Simulation summary

Crystal; Symmetry; Case; Theory; Remark; Result
YHfIr2Al; I-4m2; on the lattice of YTiIr2Al; HSE; -; DOS within ~0.2 eV of EF 0.529 states/eV per atom
WSTe; R3m; -1% biaxial strain in the (0001) plane; rVV10; -; lowest zone-centre optic mode frequency (negative when imaginary) 19.67 cm^-1
Mg3Zn3Te5Se; Cm; -; HSE; doubtful: it includes the strain energy of another functional's geometry; E_f -0.74 eV atom⁻¹
W2N; P63/mmc; +1.6% biaxial strain in the (0001) plane; HSE; -; atomic volume 12.3 Å3/atom